DFT results

According to PBEsol+DMFT, the manganese gallium germanide Mn2GaGe (I4mm) has a largest persistent d-electron local moment in the paramagnet of 0.502 μB, a maximum equal-time d-shell moment of 2.054 μB and a quasiparticle mass renormalisation of 1.587.
According to DFT-HSE06, Ru substituting for Mn in MnGa4 (R-3m) (1 in 6) (remark: doubtful: it includes the strain energy of another functional's geometry) has a ΔE_sub of -1.84 eV.
At the DFT-r2SCAN level, the strontium magnesium platinum germanide SrMg2PtGe (I4mm) shows an a-axis lattice constant of 4.453 Å and a c lattice constant of 11.33 Å.
At the DFT-PBEsol level, Zn6S5Se (R3) shows a ΔEf of -0.78 eV/atom.
At the PET-MAD-S 1.6 (machine-learned potential) level, TaNbMoWSe8 (Pm) (remark: doubtful: it includes the strain energy of another functional's geometry) shows an energy relative to the composition-weighted average of Nb2MoWSe8 and Ta2MoWSe8 in their Pm forms of 0.544 meV per atom.
At the RS-DDH level, neutral Va_Al (site 2 of 2) in scandium gallium aluminum nitride Sc2GaAl2N5 (Imm2) (50-atom cell) shows a theoretical widest band gap in the vicinity of the Fermi level of 1.141 eV, a theoretical ε(lowest unoccupied) − ε(highest occupied) of 1.099 eV, a total spin moment per cell of 3 μB and a largest local magnetic moment (spin contribution) of 0.656 μB.
According to DFT-HSE06, neutral Ge_Cu (5-fold site) in calcium copper gallium germanide CaCu2GaGe (Imm2) (25-atom cell) has a near-Fermi-level density of states (DOS, window half-width ≈ 0.4 eV) of 0.263 states/eV per atom.
According to PBEsol+U, substitutional vanadium on the Zr site in strontium lanthanum zirconium oxide SrLa2ZrO6 (R3) (1 in 4) has a total spin moment per cell of 1 μB and a largest local magnetic moment (spin contribution) of 0.973 μB.
According to DFT-r2SCAN, CSn2Pb (Pmn21) has a ΔEf of 0.66 eV/atom.
According to DFT-HSE06, the (10-10) surface of CsMnBr3 (P63/mmc) (19.6 Å film) (remark: not the ground state) has a mean nearest-neighbour (NN) spacing of 2.912 Å, a slab thickness d between the centres of the outermost atoms of 17.70 Å and a shortest interatomic distance d_min of 2.667 Å.
According to DFT-r2SCAN, the (001) face of Ga-Al compound Ga2Al (P4/mmm) (12.2 Å film) has a mean nearest-neighbour (NN) spacing of 2.715 Å, a slab thickness d between the centres of the outermost atoms of 10.05 Å and a shortest interatomic distance d_min of 2.535 Å.
At the DFT-PBEsol level, the (010) surface of Ba3Ag2Sn2 (C2/m) (9.9 Å film) shows a surface formation energy of 0.63 J m⁻².
According to PET-OMAD-S (machine-learned potential), Nb substituting for Ta in Ta2Co (I4/mcm) (1 in 16) has a ΔE_sub of 0.16 eV.
At the r²SCAN+SOC level, La substituting for Nb in Nb3Au (Pm-3n) (4.17% La) shows a near-Fermi-level density of states (DOS, window half-width ≈ 0.4 eV) of 1.026 states/eV per atom.
At the vdW-DF-cx level, SrIr2SnSb (P4/nmm) shows a near-Fermi-level density of states (DOS, window half-width ≈ 0.2 eV) of 0.591 states/eV per atom.
At the DFT-PBEsol level, Sn4GeC3 (P-43m) shows a ΔEf of 0.79 eV/atom.
According to DFT-PBEsol, GaSbO4 (Pnc2) has a conduction-band effective mass of 0.21 mₑ.
According to DFT-r2SCAN, neutral Va_Ba in Ba-Ir-Zn-In compound BaIrZnIn (R3m) (32-atom cell) has a near-Fermi-level density of states (DOS, window half-width ≈ 0.4 eV) of 0.551 states/eV per atom.
According to DFT-PBEsol, the (001) face of BiTeS (C2/m) (16.9 Å film) has an EA of 4.20 eV.
According to r²SCAN+SOC, the Sr-Ag-Zn compound Sr3Ag9Zn2 (Immm) (remark: doubtful: it includes the strain energy of another functional's geometry) has a ΔEf of -0.19 eV/atom.
According to DFT-r2SCAN, Ir_Ti in geikielite (magnesium titanate) (R-3) (1 in 8) has a total spin moment per cell of 0.999 μB and a largest local magnetic moment (spin contribution) of 0.673 μB.
At the TASK level, an atomically thin sheet of CoSeBr (Pmmn) (2 layers) shows a net spin moment of 0.03 μB/atom.
At the optB88-vdW level, Nb_Ta in TaSn3SSe7 (P3m1) (1 in 4) shows a near-Fermi-level density of states (DOS, window half-width ≈ 0.4 eV) of 0.214 states/eV per atom.
According to PET-MAD-S 1.6 (machine-learned potential), wurtsalt ZnZrN2 has a cell volume per atom of 12.2 Å^3/atom.
At the optB86b-vdW level, B_Se (site 1 of 2) in 2H ε-gallium selenide (1 in 16) (remark: doubtful: it includes the strain energy of another functional's geometry) shows a ΔE_sub of 3.87 eV.
At the PBEsol+SOC level, Pt_Mg in pyrite-type magnesium peroxide (25% Pt) shows a total spin moment per cell of 2.03 μB, a largest local magnetic moment (spin contribution) of 0.277 μB and a largest single-atom μ_orb (magnitude) of 0.081 μB.
At the DFT-r2SCAN level, neutral Va_Mg in Mg-Y-Ag compound MgY3Ag4 (P4/mmm) (32-atom cell, from the pure elements) shows a defect formation enthalpy ΔHf of 1.75 eV.
According to DFT-HSE06, Cu4ZrSnS6 (Cm) (remark: doubtful: it includes the strain energy of another functional's geometry) has a ΔEf of -0.67 eV/atom.
At the DFT-r2SCAN level, the (110) surface of YPd2Ga (Pnma) (7.6 Å film) shows a work function Φ of 3.94 eV.
According to DFT-r2SCAN, the Au-Ag compound Au3Ag (Cmmm) has an a-axis lattice constant of 5.849 Å, a unit cell dimension b of 8.268 Å and a c lattice constant of 2.887 Å.
According to DFT-r2SCAN, a slab cut parallel to the (010) plane of Ca-Pd-Au compound Ca2PdAu (about 9 Å thick (on the ordered crystal's own axes), with Pt for the outermost Au) has a work function Φ of 3.04 eV.
At the DFT-r2SCAN level, the W-Mo-Cr compound WMo2Cr (P4/mmm) shows an a-axis lattice constant of 3.090 Å, a c lattice constant of 6.168 Å, a calculated density of 12.06 g/cc, a mean nearest-neighbour (NN) spacing of 2.658 Å and a shortest interatomic distance d_min of 2.641 Å.